DFT results

When MoOBr2 adsorbed on Mo(110) with an O precoverage of 8.0 nm⁻² (A = 1.12 nm²) is calculated with optB88-vdW//rev-vdW-DF2 (remark: the same calculation in rev-vdW-DF2 missed its lab check on clean surfaces; an adsorbed state may be short-lived), the adsorption energy penalty vs. the clean surface (positive = weaker binding) is 1.36 eV.